Simulation summary

| Formula | Case | Method | Remark | Binding energy offset of the aluminum 2p3/2 photoemission peak from the substrate's own peak [eV] |
|---|---|---|---|---|
| amorphous Al$_2$O$_3$ surface with OH at an areal density of 7.2 nm⁻² | surface Al atom (bonded to 5 O, and to N of the adsorbate; 2.0 Å below the adsorbate-free surface's top heavy atom) beside intact adsorbed N2H4, θ = 0.90 nm⁻² | PBEsol ΔSCF on r2SCAN+rVV10 geometries | one small patch, and a learned potential made the glass; the surface is metastable, as it has a lower form | 0.62 |